HSE06 with spin–orbit coupling run on tetragonal chalcocite (cuprous sulfide) finished: relaxation-time-normalized electrical conductivity of the undoped crystal at 900 K = 0.00027 ×10¹⁸ per Ω m s
r²SCAN with spin–orbit coupling run on tetragonal Fe1 Ir6 Ni1 in P4/mmm, #123 finished: orbital moment of Ni for a-axis magnetisation = 0.004 μB, Fe orbital magnetic moment (spin quantization axis along c) = 0.095 μB, Ni orbital magnetic moment (spin quantization axis along c) = -0.012 μB
r²SCAN with spin–orbit coupling run on hexagonal SiO2 (silicon dioxide) in P6322, #182, holes in the valence band finished: maximum PF/τ at 600 K = 38 ×10¹⁰ W/(m K² s), maximum PF/τ at 900 K = 45 ×10¹⁰ W/(m K² s)
r2SCAN run on tetragonal Ir1 O4 Ru1 in I41md, #109 finished: EFG asymmetry parameter η at the Ru site = 0.61, V_zz(Ir) = -19.3 ×10²¹ V/m², EFG asymmetry parameter η at the Ir site = 0.67
r2SCAN run on tetragonal Ca1 Ge1 Pt1 Si2 in I4mm, #107 finished: V_zz(Pt) = -4.58 ×10²¹ V/m², EFG asymmetry parameter η at the Pt site = 0.00
r²SCAN+rVV10 run on Bi(01-12)–single-layer SnS2 interface finished: interlayer spacing at the contact = 3.209 Å, vacuum level with the sheet relative to that without it = 1.055 eV
r²SCAN+rVV10 with HSE06 band edges run on Fm-3m SnF3(110) on Pmna PdP2O6(010) finished: valence band offset ΔE_v (positive if lower in PdP2O6) = -0.15 eV, conduction band offset ΔE_c (positive if lower in PdP2O6) = -0.14 eV
r²SCAN with spin–orbit coupling run on TiNi12Ga3 in P4/mmm finished: magnetocrystalline anisotropy energy per unit volume = -0.095 MJ/m³, magnetocrystalline anisotropy (MCA) = -0.0096 meV per magnetic atom
r²SCAN with spin–orbit coupling run on monoclinic Fe1 K1 Se2 in C2/c, #15 finished: orbital magnetic moment of iron with spins along the b axis = 0.068 μB, m_orb(Fe) for M ∥ [1 0 0.42] = 0.067 μB
G0W0@r²SCAN run on triclinic Cs1 Cu1 S6 in P-1, #2, on the r2SCAN+rVV10 structure finished: theoretical VBM–CBM gap = 2.2 eV; vs expt.: band gap = 2.2 eV
r²SCAN+rVV10 run on CuCdAlTe3 in Cm finished: Cu root mean square displacement (1D RMSD) at 298 K = 0.137 Å, Cd root mean square displacement (1D RMSD) at 298 K = 0.139 Å, Al root mean square displacement (1D RMSD) at 298 K = 0.112 Å, Te root mean square displacement (1D RMSD) at 298 K = 0.111 Å
r²SCAN+U+rVV10 shifted to the HSE06 gap run on triclinic Br7 Mn2 Tl2 in P-1, #2 finished: linear absorption coefficient (direct transitions, 589 nm) = 18 per μm
r2SCAN run on non-crystalline Mg-Ta-Ni (32 at.% Ta and 7 at.% Ni, balance Mg) (remark: a learned potential made the glass) finished: modulus of elasticity in tension = 57.192 GPa
HSE06 with spin–orbit coupling run on Al0.875In0.125N/In0.25Al0.625Ga0.125N heterojunction, strained to GaN (0001) (remark: this method failed a lab check: barrier for holes) finished: valence band offset ΔE_v (positive if lower in In0.25Al0.625Ga0.125N) = -0.220 eV
r2SCAN run on 6H-perovskite Ba3TiIr2O9 finished: density of states at the Fermi energy including spin-orbit interaction = 0.17 per eV per atom
r²SCAN with HSE06 band edges run on rutile germania in P42/mnm, #136, substitutional sulfur on the oxygen site (S(O)), in the growth that favours it most (remark: further charges may be stable) finished: ΔE_f(q = +1) with the Fermi energy at the VBM = 2.21 eV